Within r2SCAN, AlBaSi (P6_3/mmc) is found to have a mean Bader charge on barium atoms of 1.16 e, a mean Bader charge on aluminum atoms of 1.14 e and a mean Bader charge on silicon atoms of -2.30 e.
FeTe2Zr6 (P-62m) was studied in r2SCAN, where its mean Bader charge on zirconium atoms equals 0.90 e, its mean Bader charge on iron atoms equals -1.99 e and its mean Bader charge on tellurium atoms equals -1.70 e.
La2PS (P4/mmm) was studied in r2SCAN+rVV10, where its mean Bader charge on lanthanum atoms equals 1.65 e, its mean Bader charge on phosphorus atoms equals -1.81 e and its mean Bader charge on sulfur atoms equals -1.50 e.
Within r2SCAN, Al4La6Pt13 (Im-3m) is found to have a mean Bader charge on lanthanum atoms of 1.60 e, a mean Bader charge on platinum atoms of -1.31 e and a mean Bader charge on aluminum atoms of 1.86 e.
C10H10Br2Cu2N2 (P-1) was studied in r2SCAN+rVV10, where its mean Bader charge on nitrogen atoms equals -1.29 e, its mean Bader charge on hydrogen atoms equals 0.07 e, its mean Bader charge on copper atoms equals 0.59 e, its mean Bader charge on carbon atoms equals 0.19 e and its mean Bader charge on bromine atoms equals -0.57 e.
Within r2SCAN, Ga3La2Zn5 (Ibam) is found to have a mean Bader charge on lanthanum atoms of 1.48 e, a mean Bader charge on zinc atoms of -0.28 e and a mean Bader charge on gallium atoms of -0.52 e.
Within r2SCAN+rVV10, C18H16Br2N4 (P2_1/c) is found to have a mean Bader charge on carbon atoms of 0.13 e, a mean Bader charge on hydrogen atoms of 0.07 e, a mean Bader charge on nitrogen atoms of -0.81 e and a mean Bader charge on bromine atoms of -0.09 e.
As3LaS6 (P2_1/m) was studied in r2SCAN+rVV10, where its mean Bader charge on lanthanum atoms equals 1.86 e, its mean Bader charge on arsenic atoms equals 0.93 e and its mean Bader charge on sulfur atoms equals -0.77 e.
F6NiSr (R-3) was studied in r2SCAN+U, where its mean Bader charge on strontium atoms equals 1.78 e, its mean Bader charge on nickel atoms equals 1.89 e and its mean Bader charge on fluorine atoms equals -0.61 e.
Ac3CmZr4O14 (R-3m) was studied in r2SCAN, where its mean Bader charge on actinium atoms equals 2.28 e, its ⟨q_Bader⟩(Cm) equals 2.15 e, its mean Bader charge on zirconium atoms equals 2.69 e and its mean Bader charge on oxygen atoms equals -1.41 e.
As4La2Rh3Zn (P-4m2) was studied in r2SCAN, where its mean Bader charge on lanthanum atoms equals 1.59 e, its mean Bader charge on rhodium atoms equals -0.57 e, its mean Bader charge on zinc atoms equals 0.40 e and its mean Bader charge on arsenic atoms equals -0.47 e.
Ba2Ag5Au3 (Ibam) was studied in r2SCAN, where its mean Bader charge on barium atoms equals 1.38 e, its mean Bader charge on silver atoms equals -0.14 e and its mean Bader charge on gold atoms equals -0.69 e.
C3H10NO5P (P21/c) was studied in r2SCAN+rVV10, where its mean Bader charge on carbon atoms equals 0.45 e, its mean Bader charge on hydrogen atoms equals 0.32 e, its mean Bader charge on phosphorus atoms equals 3.44 e, its mean Bader charge on oxygen atoms equals -1.37 e and its mean Bader charge on nitrogen atoms equals -1.19 e.
C17H13N3O (P-1) was studied in r2SCAN+rVV10, where its mean Bader charge on carbon atoms equals 0.18 e, its mean Bader charge on hydrogen atoms equals 0.07 e, its mean Bader charge on oxygen atoms equals -1.23 e and its mean Bader charge on nitrogen atoms equals -0.92 e.
AlAu2Cu2MgSc2 (P-4m2) was studied in r2SCAN, where its mean Bader charge on scandium atoms equals 1.59 e, its mean Bader charge on magnesium atoms equals 1.57 e, its mean Bader charge on copper atoms equals -0.88 e, its mean Bader charge on gold atoms equals -2.11 e and its mean Bader charge on aluminum atoms equals 1.22 e.
Within r2SCAN, CaCdLi2Sb2 (Pmc2_1) is found to have a mean Bader charge on lithium atoms of 0.88 e, a mean Bader charge on calcium atoms of 1.40 e, a mean Bader charge on cadmium atoms of 0.06 e and a mean Bader charge on antimony atoms of -1.62 e.
Within r2SCAN, B8La2O15 (P2/c) is found to have a mean Bader charge on lanthanum atoms of 2.27 e, a mean Bader charge on boron atoms of 2.44 e and a mean Bader charge on oxygen atoms of -1.60 e.
Within r2SCAN+rVV10, Ir2La4Te (R-3m) is found to have a mean Bader charge on lanthanum atoms of 1.28 e, a mean Bader charge on iridium atoms of -1.94 e and a mean Bader charge on tellurium atoms of -1.24 e.
CuNi5Se8 (F-43m) was studied in r2SCAN, where its mean Bader charge on copper atoms equals 0.44 e, its mean Bader charge on nickel atoms equals 0.52 e and its mean Bader charge on selenium atoms equals -0.38 e.
Ba4In2S5Se2 (P4/mbm) was studied in r2SCAN+rVV10, where its mean Bader charge on barium atoms equals 1.48 e, its mean Bader charge on indium atoms equals 1.20 e, its mean Bader charge on selenium atoms equals -0.99 e and its mean Bader charge on sulfur atoms equals -1.27 e.
La3Sb2Se (Fddd) was studied in r2SCAN+rVV10, where its mean Bader charge on lanthanum atoms equals 1.59 e, its mean Bader charge on antimony atoms equals -1.66 e and its mean Bader charge on selenium atoms equals -1.44 e.
Within r2SCAN, SrMnFeP2 (I-4m2) is found to have a mean Bader charge on strontium atoms of 1.46 e, a mean Bader charge on manganese atoms of 0.79 e, a mean Bader charge on iron atoms of 0.47 e and a mean Bader charge on phosphorus atoms of -1.36 e.
Within r2SCAN+rVV10, BiSbTe3 (R3m) is found to have a mean Bader charge on bismuth atoms of 0.75 e, a mean Bader charge on antimony atoms of 0.62 e and a mean Bader charge on tellurium atoms of -0.46 e.
Within r2SCAN, As3Pd4SnSr2 (P-4m2) is found to have a mean Bader charge on strontium atoms of 1.43 e, a mean Bader charge on palladium atoms of -0.49 e, a mean Bader charge on tin atoms of 0.38 e and a mean Bader charge on arsenic atoms of -0.43 e.
Within r2SCAN, Ga6PdY (P4/mmm) is found to have a mean Bader charge on yttrium atoms of 1.67 e, a mean Bader charge on palladium atoms of -0.95 e and a mean Bader charge on gallium atoms of -0.12 e.
Within r2SCAN, Ca2LaIn3 (Cmmm) is found to have a mean Bader charge on calcium atoms of 1.31 e, a mean Bader charge on lanthanum atoms of 1.20 e and a mean Bader charge on indium atoms of -1.28 e.
Within r2SCAN+U, CeO6SbV (P-31c) is found to have a mean Bader charge on cerium atoms of 2.48 e, a mean Bader charge on vanadium atoms of 2.04 e, a mean Bader charge on antimony atoms of 3.05 e and a mean Bader charge on oxygen atoms of -1.26 e.
Within r2SCAN, MnNOSi (Pca2_1) is found to have a mean Bader charge on manganese atoms of 1.43 e, a mean Bader charge on silicon atoms of 2.14 e, a mean Bader charge on oxygen atoms of -1.67 e and a mean Bader charge on nitrogen atoms of -1.90 e.
AsLa2PPd2 (P-6m2) was studied in r2SCAN, where its mean Bader charge on lanthanum atoms equals 1.66 e, its mean Bader charge on palladium atoms equals -0.63 e, its mean Bader charge on arsenic atoms equals -0.97 e and its mean Bader charge on phosphorus atoms equals -1.10 e.
Within r2SCAN, IrPt2Sc4 (R-3m) is found to have a mean Bader charge on scandium atoms of 1.61 e, a mean Bader charge on iridium atoms of -1.80 e and a mean Bader charge on platinum atoms of -2.32 e.
Within r2SCAN, LiLaGe2 (Pnma) is found to have a mean Bader charge on lithium atoms of 0.85 e, a mean Bader charge on lanthanum atoms of 1.45 e and a mean Bader charge on germanium atoms of -1.15 e.
Within r2SCAN, MnNi2Pt (I-4m2) is found to have a mean Bader charge on manganese atoms of 0.89 e, a mean Bader charge on nickel atoms of 0.04 e and a mean Bader charge on platinum atoms of -0.96 e.